- NaMgAlF6 in #74, element: Na, temperature: 600, vacancies: 2: PET-MAD, by classical dynamics log10 of Na's tracer diffusion coefficient (or its upper limit) at 600 K with 2% of its sites empty, in dynamics under a universal potential -5.64 cm²/s, log10 of Na's ionic conductivity (or its upper limit) at 600 K with 2% of its sites empty, in dynamics under a universal potential -0.88 S/cm, activation energy of Na's diffusion with 2% of its sites empty, in dynamics under a universal potential 0.34 eV
- Na3YCl6 in #146, element: Na, temperature: 600, vacancies: 2: PET-MAD, by classical dynamics (remark: an upper limit) log10 of Na's tracer diffusion coefficient (or its upper limit) at 600 K with 2% of its sites empty, in dynamics under a universal potential -6.37 cm²/s, log10 of Na's ionic conductivity (or its upper limit) at 600 K with 2% of its sites empty, in dynamics under a universal potential -1.50 S/cm